The reaction Ru(EtCp)* + H2 → RuH* + EtCpH on methylated amorphous SiO2 (a model of SiOCH), with 2.8 Si-CH3 and 1.4 OH per nm², carrying the product of O-H* + Ru(EtCp)(NC4H4) → O-Ru(EtCp)* + pyrrole (1.45 nm² supercell, gas pressure 10 Pa) was studied in transition-state theory on ωB97M-V//r2SCAN+rVV10 (remark: not checked against measurements; from a constrained structure, not a true saddle; one patch of a glass that a learned potential made; the adsorbed and transition states count from slightly different forms of the surface; the reference surface relaxed to a lower form; the slab may have a lower form; with estimated vibrations), where its Arrhenius activation energy referenced to the adsorbed state at 250 °C equals 1.26 eV and its log10 of the surface reaction rate constant relative to the adsorbed state, k in s⁻¹, T = 250 °C equals 0.9. The reaction [C4H9S]* + Ru(chd)(CO)3 → [C4H9S]Ru(chd)(CO)2* + CO (Ru(chd)(CO)3 = tricarbonyl(1,3-cyclohexadiene)ruthenium) at a full inhibitor layer of butanethiol (bound by BuSH → C4H9S* + ½ H2; 6.1 per nm²), less one molecule per cell, on clean Cu(111) surface (1.48 nm² supercell, gas pressure 10 Pa) was studied in transition-state theory on rev-vdW-DF2//r2SCAN+rVV10 (remark: not checked against measurements; from a constrained structure, not a true saddle; with estimated vibrations), where its Arrhenius activation energy referenced to the adsorbed state at 250 °C equals 3.35 eV, its log10 of the surface reaction rate constant relative to the adsorbed state, k in s⁻¹, T = 250 °C equals -19.8 and its log10 of the reactive sticking coefficient at 250 °C equals -34.1. Within transition-state theory on optB88-vdW//r2SCAN+rVV10, the reaction Mo(cht)(CO)3 → Mo(cht)(CO)2* + CO* (Mo(cht)(CO)3 = tricarbonyl(cycloheptatriene)molybdenum) at a full inhibitor layer of butanal (bound by butanal → C4H7O* + ½ H2; 4.0 per nm²) on clean W(110) surface (1.48 nm² supercell, gas pressure 10 Pa) (remark: not checked against measurements; from a constrained structure, not a true saddle; the inhibitors move aside, over an unknown barrier; with estimated vibrations) is found to have an Arrhenius activation energy referenced to the adsorbed state at 250 °C of 1.67 eV, a log10 of the surface reaction rate constant relative to the adsorbed state, k in s⁻¹, T = 250 °C of -6.3, a base-10 logarithm of the reverse rate coefficient in s⁻¹ at 250 °C of -1.7 and a log10(r_fwd / s⁻¹) per site at 250 °C, reverse reaction neglected of -14.4. Within transition-state theory on r2SCAN+rVV10, the reaction [C5H7O2]* + HfCpCl3 → Cl* + [C5H7O2]Hf(C5H5)Cl2* (HfCpCl3 = trichloro(cyclopentadienyl)hafnium) at a full inhibitor layer of acetylacetone (enol) (bound by Hacac + OH* → C5H7O2* + H2O; 3.3 per nm²) on amorphous HfO2 with 6.7 OH per 100 Å² of surface (1.19 nm² supercell, gas pressure 10 Pa) (remark: not checked against measurements; from a constrained structure, not a true saddle; one patch of a glass that a learned potential made; the true top may be higher; with estimated vibrations) is found to have an Arrhenius activation energy referenced to the adsorbed state at 250 °C of 1.36 eV, a log₁₀ of the Arrhenius prefactor for the surface reaction starting from the adsorbed state, in s⁻¹, at 250 °C of 12.0, a log10 of the surface reaction rate constant relative to the adsorbed state, k in s⁻¹, T = 250 °C of -1.1 and a log10(r_fwd / s⁻¹) per site at 250 °C, reverse reaction neglected of -10.3. The reaction MoCl5 → MoCl4* + Cl* at a full inhibitor layer of 3-hexyne (bound by hexyne → C6H10*; 0.6 per nm²) on disordered RuO2 on Ru(0001) with an OH density of 3.8 nm⁻² (ruthenium native-oxide model) (1.57 nm² supercell, gas pressure 10 Pa) was studied in transition-state theory on rev-vdW-DF2//r2SCAN+rVV10 (remark: not checked against measurements; from a constrained structure, not a true saddle; its electronic state is in doubt; one patch of a glass that a learned potential made; with estimated vibrations), where its Arrhenius activation energy referenced to the adsorbed state at 400 °C equals 0.08 eV, its log10 of the surface reaction rate constant relative to the adsorbed state, k in s⁻¹, T = 400 °C equals 12.6, its base-10 logarithm of the reverse rate coefficient in s⁻¹ at 400 °C equals 12.2 and its log10(r_fwd / s⁻¹) per site at 400 °C, reverse reaction neglected equals 4.1. The reaction [C4H9S]* + NiCp2 → C5H5* + [C4H9S]Ni(C5H5) (NiCp2 = bis(cyclopentadienyl)nickel) at a full inhibitor layer of butanethiol (bound by BuSH → C4H9S* + ½ H2; 5.6 per nm²) on clean (100) surface of TiN (1.78 nm² supercell, gas pressure 10 Pa) was studied in transition-state theory on r2SCAN+rVV10 (remark: not checked against measurements; from a constrained structure, not a true saddle; the reference layer relaxed to a lower form; with estimated vibrations), where its Arrhenius activation energy referenced to the adsorbed state at 250 °C equals 5.35 eV, its log₁₀ of the Arrhenius prefactor for the surface reaction starting from the adsorbed state, in s⁻¹, at 250 °C equals 12.9, its log10 of the surface reaction rate constant relative to the adsorbed state, k in s⁻¹, T = 250 °C equals -38.6 and its log10 of the reactive sticking coefficient at 250 °C equals -52.6. Within transition-state theory on ωB97M-V//r2SCAN+rVV10, the reaction N-H* + RuCp2 → N-Ru(C5H5)* + CpH (RuCp2 = bis(cyclopentadienyl)ruthenium) on β-Si3N4(0001) covered with Cl (6.0 nm⁻²) and NH (6.0 nm⁻²) (1.50 nm² supercell, gas pressure 10 Pa) (remark: r2SCAN+rVV10 missed its lab check on sticking probabilities; a higher saddle may lie on the way) is found to have an Arrhenius activation energy referenced to the adsorbed state at 250 °C of 5.10 eV, a log10 of the surface reaction rate constant relative to the adsorbed state, k in s⁻¹, T = 250 °C of -36.5 and a log10 of the reactive sticking coefficient at 250 °C of -48.8. Within transition-state theory on rev-vdW-DF2//r2SCAN+rVV10, the reaction C5H13O2Si* + H2O → C5H14O2Si + OH* at a full inhibitor layer of trimethoxy(propyl)silane (bound by Si(nPr)(OMe)3 → SiC5H13O2* + CH3O*; 1.3 per nm²) on pristine C54-TiSi2(001) (1.57 nm² supercell, gas pressure 10 Pa) (remark: r2SCAN+rVV10 missed its lab check on layers' densities and losses; the slab has a lower form) is found to have an Arrhenius activation energy referenced to the adsorbed state at 250 °C of 0.51 eV, a log10 of the surface reaction rate constant relative to the adsorbed state, k in s⁻¹, T = 250 °C of 7.5, a base-10 logarithm of the reverse rate coefficient in s⁻¹ at 250 °C of 6.4, a kB T² d ln k_des/dT for the gaseous product at 250 °C of 1.28 eV, a log10 k_des (k_des in s⁻¹) for the gaseous product at 250 °C of 8.3 and a log10 of the reactive sticking coefficient at 250 °C of -1.5. The reaction [C8H17S]* + HfCl4 → Cl* + [C8H17S]HfCl3 at a full inhibitor layer of 1-octanethiol (bound by OctSH → C8H17S* + ½ H2; 5.7 per nm²) on clean Ru(0001) surface (1.57 nm² supercell, gas pressure 10 Pa) was studied in transition-state theory on optB88-vdW//r2SCAN+rVV10 (remark: not checked against measurements; from a constrained structure, not a true saddle; the top may be a constrained point on the way into the layer; with estimated vibrations), where its Arrhenius activation energy referenced to the adsorbed state at 250 °C equals 3.16 eV, its log10 of the surface reaction rate constant relative to the adsorbed state, k in s⁻¹, T = 250 °C equals -18.1 and its log10 of the reactive sticking coefficient at 250 °C equals -31.7. Within transition-state theory on HSE06-D3(BJ)//r2SCAN+rVV10, the reaction O-H* + Hf(MeCp)2Me(OMe) → O-Hf(MeCp)2Me* + MeOH (Hf(MeCp)2Me(OMe) = methoxo(methyl)bis(methylcyclopentadienyl)hafnium) on Si(100)-2×1 fully covered by H–Si–Si–OH dimers with the same orientation along the row (1.18 nm² supercell, gas pressure 10 Pa) (remark: r2SCAN+rVV10 missed its lab check on sticking probabilities) is found to have an Arrhenius activation energy referenced to the adsorbed state at 250 °C of 0.38 eV, a log10 of the surface reaction rate constant relative to the adsorbed state, k in s⁻¹, T = 250 °C of 7.9, a base-10 logarithm of the reverse rate coefficient in s⁻¹ at 250 °C of 5.9 and a log10 of the reactive sticking coefficient at 250 °C of -2.6. Within transition-state theory on ωB97M-V//r2SCAN+rVV10, the reaction Ge-H* + SiH3Cl → Ge-Cl* + SiH4 on Si0.5Ge0.5(100)-(2×1) slab with one H adsorbed on each atom of the surface dimers (1.22 nm² supercell, gas pressure 10 Pa) (remark: r2SCAN+rVV10 missed its lab check on sticking probabilities; one random arrangement of the alloy) is found to have an Arrhenius activation energy referenced to the adsorbed state at 250 °C of 1.70 eV, a log10 of the surface reaction rate constant relative to the adsorbed state, k in s⁻¹, T = 250 °C of -4.0, a base-10 logarithm of the reverse rate coefficient in s⁻¹ at 250 °C of -2.5 and a log10 of the reactive sticking coefficient at 250 °C of -16.9. The reaction O-H* + HfCl4 → O-HfCl3* + HCl at a full inhibitor layer of 3-hexyne (bound by hexyne + H* → C6H11*; 2.7 per nm²), less one molecule per cell, on OH-terminated a-WO3 (4.1 OH/nm²) as a model for tungsten native oxide (1.46 nm² supercell, gas pressure 10 Pa) was studied in transition-state theory on rev-vdW-DF2//r2SCAN+rVV10 (remark: not checked against measurements; one patch of a glass that a learned potential made; with estimated vibrations), where its Arrhenius activation energy referenced to the adsorbed state at 250 °C equals 0.61 eV, its log10 of the surface reaction rate constant relative to the adsorbed state, k in s⁻¹, T = 250 °C equals 7.2 and its log10 of the reactive sticking coefficient at 250 °C equals -3.1. The reaction [C6H5N]H* + HfCl4 → [C6H5N]HfCl3* + HCl at a full inhibitor layer of aniline (bound by aniline → C6H6N* + ½ H2; 2.4 per nm²) on bare Ta(110) (1.23 nm² cell, gas at 10 Pa) was studied in transition-state theory on optB88-vdW//r2SCAN+rVV10 (remark: not checked against measurements; with estimated vibrations), where its Arrhenius activation energy referenced to the adsorbed state at 250 °C equals 1.27 eV, its log10 of the surface reaction rate constant relative to the adsorbed state, k in s⁻¹, T = 250 °C equals 0.9 and its log10 of the reactive sticking coefficient at 250 °C equals -8.9. Within transition-state theory on ωB97M-V//r2SCAN+rVV10, the reaction Ru(tmm)(CO)3 → Ru(tmm)(CO)2* + CO (Ru(tmm)(CO)3 = tricarbonyl(trimethylenemethane)ruthenium) on bare a-Al2O3 (1.11 nm² supercell, gas pressure 10 Pa) (remark: r2SCAN+rVV10 missed its lab check on sticking probabilities; one patch of a glass that a learned potential made; the adsorbed molecule has a nearly broken bond) is found to have an Arrhenius activation energy referenced to the adsorbed state at 250 °C of 1.18 eV and a log10 of the surface reaction rate constant relative to the adsorbed state, k in s⁻¹, T = 250 °C of 3.4.